{"formula": "removal of one neutral bromine atom from a free, rearranged NiHBr⁺ ion to leave NiH⁺", "xc": "ωB97M-V//ωB97X-D3(BJ)", "remark": "not checked against measurements", "dissociation energy (T = 0 K) [eV]": 3.17}
{"formula": "H-terminated Si(111) (one H per surface Si atom)", "case": "band of the antisymmetric C-H stretch of CH3 bonded to N (6 modes per cell) at the reacting site after the step Si-H* + Hf(NEtMe)4 → Si-Hf(NEtMe)3* + HNEtMe, 1.2 nm² cell", "xc": "r2SCAN+rVV10", "remark": "not checked against measurements; this method's intensities are noisy on Si and Ge, and weak ones by twofold or more; the product may have lower forms", "absolute IR intensity A per cell (E-field perpendicular to the surface) [km/mol]": 43}
{"formula": "monoclinic ZrO₂, space group P21/c, doped with zinc (6.25% of cation sites) and containing 3.12% compensating oxygen vacancies", "case": "stress-free, one quasi-random Zr30Zn2O62 cell", "xc": "DFT-PBEsol", "remark": "not checked against measurements", "shortest axis of the pseudocubic unit cell [Å]": 5.138, "pseudocubic lattice parameter bpc, with apc ≤ bpc ≤ cpc [Å]": 5.190, "longest pseudocubic lattice constant [Å]": 5.298}
{"formula": "NH₃ adsorbed at the bare (10-10) facet of AlN", "case": "coverage 1.08 per nm², intact", "xc": "RPA@PBEsol//r2SCAN+rVV10", "remark": "not checked against measurements", "adsorption energy, defined as E(adsorbate/surface) − E(surface) − E(free adsorbate) [eV]": -1.75}